Simulation summary

| Crystal | Symmetry | Case | Theory | Mean nearest-neighbour (NN) spacing [Å] | Slab thickness d between the centres of the outermost atoms [Å] | Minimum distance between any two atoms [Å] |
|---|---|---|---|---|---|---|
| Sc4Pd2AgIn(10-10) | R-3m, rhombohedral | film 5.5 angstroms in thickness | r²SCAN | 2.714 | 4.760 | 2.531 |
| MgV4S8(001) | F-43m, cubic | film 9.7 angstroms in thickness | PBEsol | 2.324 | 7.913 | 2.204 |